DFT results

| Crystal | Symmetry | Theory | Formation energy [eV per atom] |
|---|---|---|---|
| Hf3SiO8 | P-43m | r²SCAN | -3.6 |
| Bi₂OS₂ | P4/nmm | vdW-DF3-opt2 | -0.8 |
| Zr₂₇VTe₂₆ | P6̄m2 | PBEsol | -0.9 |
| BiScO₄ | P2/c | HSE06 | -2.0 |
| CuNb8Mo3O30(O2) | P1 | r²SCAN | -2.3 |
| Sr₂TaVO₆ | I4/m | r²SCAN | -3.2 |
| K3AlSe3 | P21/c | r2SCAN+rVV10 | -1.4 |
| BaHg3Cd8S12 | P1 | HSEsol | -0.7 |
| Ag₈Cd₃Sn₄VSe₁₂S₄ | Cm | r2SCAN+rVV10 | -0.4 |
| Ba₃InSe₄Cl | I4/mcm | r2SCAN+rVV10 | -2.1 |
| Ca₁₀Pb₃Bi₃ | P6̄2m | r2SCAN+rVV10 | -0.9 |
| rock salt YSe | - | r2SCAN+rVV10 | -2.0 |
| NaAg₇Cr₈Hf₈S₃₂ | Fmm2 | r²SCAN | -1.2 |
| YZrN₂ | R3̄m | r²SCAN | -2.0 |
| Tm₃Sb | P4₂/n | r²SCAN | -0.7 |
| Sc₂CoZn | Fm3̄m | r²SCAN | -0.3 |
| Mg16S15I | I-43m | r2SCANh | -1.6 |
| Zr₂NiGe₂ | C2/m | LDA | -0.9 |
| Mg₃Ga₂S₆ | R3̄m | r²SCAN | -1.3 |
| Cu₄Mo₅O₁₇ | P1̄ | r2SCAN+U | -1.6 |
| CaPd2Au3 | P6/mmm | r²SCAN | -0.5 |
| AgPSe | Pnma | r2SCAN+rVV10 | -0.1 |
| Zr₄C₃N | R3̄m | r²SCAN | -1.3 |
| Cd₁₅MnO₁₆ | Im3̄m | HSE06 | -1.1 |
| ZnRuO₄ | P2₁/c | r²SCAN | -1.1 |
| Ca₃YPt₄ | I4/mmm | r²SCAN | -1.0 |
| Ti2FeRu4RhB2 | P2/m | r²SCAN | -0.6 |
| Ba₂Pt₄Ge₅ | Cmcm | r²SCAN | -0.8 |
| Sr₂₃ZnNi₂₄O₇₂ | Cm | r2SCAN+U | -1.8 |
| Sr7Mg16HgP16 | Cm | r2SCANh | -1.1 |
| Zn₂Sn₂SbAs₃ | C2 | r2SCAN+rVV10 | -0.2 |
| Hf5Hg3 | P4/mmm | r²SCAN | -0.1 |